Calculated properties

tetragonal TiVMoCo [P4mm, tetragonal], Au_Co, 1/8 substitution by r2SCAN meta-GGA → a-axis lattice constant 3.054 Å, unit-cell edge length c 5.977 Å, average distance from the impurity site to the 14 nearest atoms 2.860 Å, ΔV_atom/V_atom 1.825 %
L10 PtHg, (110) facet, thickness t = 16.8 Å by r²SCAN+rVV10 (remark: doubtful) → work function φ 4.80 eV
In6PAs4Sb [P3m1], Mg substituting for In (site 4 of 6), 1 in 18 by r²SCAN+rVV10 → ΔE_sub -0.14 eV
cation-ordered rock-salt trilithium niobate by r2SCAN meta-GGA → E_f -2.63 eV/atom
Ti2Te [C2/m], (001) surface, 9.4 Å film by r2SCAN meta-GGA (remark: doubtful: the average over energy may be far from the value at the Fermi level itself, and can even change the other way) → DOS within ~0.2 eV of E_F 1.043 states/eV per atom
monoclinic Rb2Cu2HfTe4 [C2/m, monoclinic], (110) facet, thickness t = 11.9 Å by HSE06 hybrid DFT → CBM depth below vacuum 3.38 eV
tetragonal PdFeOTe [P4/nmm, tetragonal] by DFT (PBEsol) → compression modulus 113 GPa
Au3Ag12Cu [P4/mmm], Hg substituting for Au (site 1 of 2), 1 in 6 by HSEsol → DOS within ~0.4 eV of E_F 0.242 states/eV per atom
orthorhombic Y2PdCuAl4 [Amm2, orthorhombic], Ga_Al (12-fold site), 1/16 substitution by DFT (PBEsol) → ΔE_sub -0.13 eV
tetragonal Ga4NP2As [P-4m2, tetragonal], Si_As, 1/4 substitution by r2SCAN meta-GGA (remark: doubtful) → net spin magnetization integrated over the cell 0.333 μ_B, max. atomic spin moment m_s 0.078 μ_B
trigonal Rh2In3 [P-3m1, trigonal], (0001) facet, thickness t = 16.4 Å by HSEsol → calculated electronic band gap 0.00 eV
tetragonal MnPtPd2 [P4/mmm, tetragonal] by r2SCAN meta-GGA → DOS within ~0.4 eV of E_F 0.758 states/eV per atom, spin polarization ratio near the Fermi energy -10.17 %, max. atomic spin moment m_s 4.218 μ_B
orthorhombic SrSn2Te3 [Immm, orthorhombic], (010) facet, thickness t = 9.6 Å by BEEF-vdW → CBM depth below vacuum 3.64 eV
Bi4Sb2Se4S2Te3 [P-1] by PET-OMat-S+D3(BJ) (machine-learned potential) → compression modulus 35 GPa
CaGeO3 wollastonite [P-1], Pb substituting for Ge (site 3 of 3), 1 in 6 by AM05 → calculated largest gap near E_F 2.276 eV, calculated E_gap (HOMO-LUMO) 2.276 eV
monoclinic In2Se5 [C2/m, monoclinic] by r²SCAN+D3(BJ) → a-axis lattice constant 12.70 Å, lattice parameter b 3.936 Å, unit-cell edge length c 9.216 Å, density ρ 5.418 g cm⁻³, average nearest-neighbour interatomic distance 2.581 Å, conventional unit-cell parameter β 123.8 °